PBE predicts that the (110) face of TiVSi4 (#22) (t_film = 8.1 Å) has a density of states within about 0.2 eV of the Fermi level of 0.671 states/eV per atom.
PBE gives a neutral P vacancy defect (v(P)) (site 3 of 3) in a sheet of GeP (36-atom cell, Ge-rich growth conditions) (remark: doubtful) a formation energy of 1.7 eV.
PBEsol predicts that Ga substituting for Zn (Ga(Zn)) (site 5 of 6) in Zn3SeTe2 (#156) (16.7% Ga doping) has a computed widest gap near the Fermi level of 0.228 eV and a computed gap between filled and empty levels of 0.000 eV.
PET-OMAD-S (machine-learned potential) predicts that ZrSiC2 (#160) has a formation energy of 0.0 eV per atom.
PBEsol gives In2ScGaAl4O12 (P1) (remark: doubtful: it relaxed to a cell whose proportions differ from the given one's by over 8%) a computed band gap of 2.5 eV.
PBEsol gives the (100) face of CsLiBr2 (#129) (t_film = 15.7 Å) an ionization potential of 6.0 eV.
PBEsol gives PdPt3 (#221) a density of 19.32 g/cm³, a mean distance to the nearest neighbour of 2.760 Å, a lattice constant a of 3.903 Å, a mean distance from Pd to its 12 nearest neighbours of 2.760 Å and a mean distance from Pt to its 12 nearest neighbours of 2.760 Å.
LDA predicts that SnGe (#44) has a volume of 27 Å³ per atom.
PBE gives the (001) face of NiS (#225) (t_film = 14.0 Å) a work function of 5.1 eV.
optB88-vdW predicts that the (001) face of CaAgZn (#12) (t_film = 15.9 Å) has a density of states within about 0.2 eV of the Fermi level of 0.513 states/eV per atom.
r²SCAN predicts that MnP-type NiSi (#62) has a density of states within about 0.2 eV of the Fermi level of 0.271 states/eV per atom.
PBE gives HfTeF2 (#123) a volume of 24 Å³ per atom.
RPBE gives the (111) face of fluorite-type PtAl2 (#225) (t_film = 6.8 Å) a density of states within about 0.2 eV of the Fermi level of 0.464 states/eV per atom.
LDA predicts that Cd4STeSe2 (#6) has a formation energy of -0.5 eV per atom.
PET-OMAD-S (machine-learned potential) gives PbGeBi2Te5 (#1) a shear modulus (Hill average) of 15.74 GPa, a Young's modulus (Hill average) of 40.05 GPa, a highest zone-centre vibration of the computed cell of 149.8 cm⁻¹, a Poisson's ratio (Hill average) of 0.273, a longitudinal speed of sound in a polycrystal of 2.593 km/s and a transverse speed of sound in a polycrystal of 1.450 km/s.
WC gives Si a computed widest gap near the Fermi level of 0.468 eV and a computed gap between filled and empty levels of 0.468 eV. Measurements on it find a band gap of 1.12 eV (adamantine, 300 K).
rev-vdW-DF2 gives the (100) surface of HfO2 (P42/nmc) (8.9 Å film) an ionization potential of 5.4 eV.
HSE06@PBE gives the (11-20) face of Cd2SeTe (#160) (t_film = 6.7 Å) an ionization potential of 5.9 eV.
PBEsol gives SnGe5N8 (Pm) a static dielectric constant of 12.
PBE+rVV10L predicts that a neutral Ga vacancy (site 1 of 3) in InGa3S4 (P3m1) (32-atom cell) (remark: doubtful: the moment doesn't fit the electron count, so bands are partly filled on this k-mesh) has a computed widest gap near the Fermi level of 0.750 eV and a computed gap between filled and empty levels of 0.000 eV.
PET-MAD-S 1.6 (machine-learned potential) predicts that Na4Cu2Ti2S7Cl (#156) (two widely spaced dopants) (remark: doubtful: the cells may differ in a second way, such as a distortion that only some of them made, so their differences needn't come from the stated change) has an interaction energy of the pair (negative for attraction) of -1.502 eV.
MACE-MPA-0 (machine-learned potential) predicts that KCrSb2S7 (#5) has a formation energy of -0.4 eV per atom.
PBEsol predicts that the (110) face of TiNbGe4 (#22) (t_film = 6.5 Å) has a mean distance to the nearest neighbour of 2.528 Å, a distance between the film's outermost nuclei of 6.156 Å and a shortest distance between two atoms of 2.481 Å.
PBE predicts that a neutral Pd vacancy defect (v(Pd)) in PtPdGeSi (#26) (32 atoms/cell) has a mean outward shift of the defect site's first shell of neighbours of -0.084 Å and a largest shift of a host atom of 0.283 Å.
PET-OMat-S+D3(BJ) (machine-learned potential) gives a neutral Se-on-Mo antisite (site 2 of 4) in Mo4S7Se (P3m1) (48-atom cell, from the pure elements) a formation energy of 5.8 eV.
HSEsol predicts that Ti substituting for Bi (Ti(Bi)) in a sheet of BiBr3 (12.5% Ti doping) has an electron affinity of 4.5 eV.
non-SCC DFTB (tight binding) predicts that the (100) face of stishovite (SiO2) (t_film = 10.6 Å) has a surface energy of 0.9 J/m². In experiments on SiO2 (phase not stated), the mean surface energy is 0.307 J/m² (silica).
LDA gives an atomically thin sheet of FeS (#129) (2 ML) (remark: doubtful) a density of states within about 0.2 eV of the Fermi level of 0.541 states/eV per atom.
LDA gives the (0001) face of Ni2In3 (#164) (t_film = 15.9 Å) a density of states within about 0.2 eV of the Fermi level of 0.372 states/eV per atom.
HSE06 gives the (100) surface of Al3P2As (Imm2) (3.9 Å film) an electron affinity of 3.4 eV.
PBEsol gives In4GaSb2As3 (#8) a volume of 29 Å³ per atom.
PBE gives the (001) surface of C54 TiGe2 (Fddd) (10.9 Å film) a surface energy of 1.5 J/m².